Cd₃Mg₄O₇ [Imm2] (uniaxially strained by +1% along [010]) was studied in mBJ, where its m_e* equals 0.40 m₀.